- Al3Lu in Pm-3m, Al vacancy: PBEsol + transition-state theory with r2SCAN vibrations (remark: the same calculation in r2SCAN missed its lab check on diffusion in compounds) base-10 logarithm of the defect diffusivity in cm²/s at 300 °C -9.6
- nickel monosilicide in Pnma, nickel-on-silicon-site plus silicon monovacancy pair: r2SCAN + transition-state theory with r2SCAN vibrations (remark: this method missed its lab check on diffusion in compounds; its lowest form is Ni vacancy plus 2 × Ni on Si's site; a lower path may exist; uses lower magnetic states in which it wasn't relaxed) base-10 logarithm of the c-axis defect diffusivity in cm²/s at 300 °C -15.6